DFT results

We ran r2SCAN+rVV10 on amorphous Si65Y27Al8 oxide (remark: a learned potential made the glass) and found that its density is 3.18 g/cm³. We ran r2SCAN+rVV10 on glassy Si<sub>0.35</sub>B<sub>0.28</sub>Ca<sub>0.22</sub>Al<sub>0.15</sub>O<sub>1.565</sub> (remark: a learned potential made the glass) and found that its density is 2.465 g/cm³, its Young's modulus is 59.637 GPa, its mean coordination of the cations is 4.253, its mean bond length is 1.846 Å and its formation energy is -2.997 eV/atom. We ran r2SCAN+rVV10 on glassy Si<sub>0.66</sub>Ca<sub>0.34</sub>O<sub>x</sub>N<sub>y</sub> (N/(N+O) = 0.07) (remark: a learned potential made the glass) and found that its density is 2.65 g/cm³. We ran r2SCAN+rVV10 on glassy Si<sub>0.69</sub>Al<sub>0.31</sub>O<sub>x</sub>N<sub>y</sub> (N/(N+O) = 0.4) (remark: a learned potential made the glass) and found that its density is 2.88 g/cm³. We ran a learned potential on glassy Si<sub>0.63</sub>Y<sub>0.37</sub>O<sub>x</sub>N<sub>y</sub> (N/(N+O) = 0.16) and found that its density is 3.572 g/cm³, its number density is 74.942 atoms/nm³ and its mean coordination of the cations is 4.953. We ran r2SCAN+rVV10 on glassy Si<sub>0.56</sub>Ge<sub>0.24</sub>Mg<sub>0.2</sub>O<sub>1.8</sub> (remark: a learned potential made the glass) and found that its density is 2.88 g/cm³. When melt-quenched amorphous B<sub>6</sub>Co<sub>8</sub>Fe<sub>76</sub>Y<sub>10</sub> is calculated with r2SCAN meta-GGA (remark: a learned potential made the glass), the density is 7.09 g/cm³. When glassy Nb<sub>0.79</sub>Ti<sub>0.21</sub>O<sub>2.395</sub> is calculated with r2SCAN+rVV10 (remark: a learned potential made the glass), the density is 4.304 g/cm³, the Young's modulus is 74.728 GPa, the mean coordination of the cations is 5.626, the mean bond length is 1.956 Å and the formation energy is -2.918 eV/atom. When glassy Ge<sub>37</sub>Se<sub>63</sub> is calculated with r2SCAN+rVV10 (remark: a learned potential made the glass), the density is 4.33 g/cm³. We ran r2SCAN+rVV10 on glassy Ge<sub>32</sub>S<sub>20</sub>Sb<sub>20</sub>Se<sub>28</sub> (remark: a learned potential made the glass) and found that its density is 4.624 g/cm³, its Young's modulus is 26.789 GPa, its mean coordination is 2.860, its mean bond length is 2.500 Å and its formation energy is -0.126 eV/atom. When amorphous Sr47Si26Al20Y7 oxide is calculated with a learned potential, the density is 3.758 g/cm³, the number density is 65.768 atoms/nm³ and the mean coordination of the cations is 5.480. We ran r2SCAN meta-GGA on melt-quenched amorphous Cr<sub>5</sub>Fe<sub>70</sub>P<sub>25</sub> (remark: a learned potential made the glass) and found that its density is 6.909 g/cm³, its mean coordination is 12.01, its mean bond length is 2.564 Å and its formation energy is -0.141 eV/atom. We ran r2SCAN+rVV10 on glassy P<sub>0.1</sub>Te<sub>0.3</sub>Se<sub>0.6</sub> (remark: a learned potential made the glass) and found that its density is 4.65 g/cm³. When glassy Hf<sub>0.53</sub>Al<sub>0.36</sub>Sr<sub>0.11</sub>O<sub>1.71</sub> is calculated with r2SCAN+rVV10 (remark: a learned potential made the glass), the density is 6.909 g/cm³, the Young's modulus is 123.595 GPa, the mean coordination of the cations is 5.753, the mean bond length is 2.094 Å and the formation energy is -3.530 eV/atom. When glassy Hf<sub>0.45</sub>Zr<sub>0.23</sub>Si<sub>0.18</sub>Al<sub>0.14</sub>O<sub>x</sub>N<sub>y</sub> (N/(N+O) = 0.23) is calculated with r2SCAN+rVV10 (remark: a learned potential made the glass), the density is 6.818 g/cm³, the Young's modulus is 147.163 GPa, the mean coordination of the cations is 5.599, the mean bond length is 2.044 Å and the formation energy is -2.997 eV/atom. When glassy Nb<sub>0.5</sub>Hf<sub>0.25</sub>La<sub>0.25</sub>O<sub>2.125</sub> is calculated with r2SCAN+rVV10 (remark: a learned potential made the glass), the density is 6.10 g/cm³.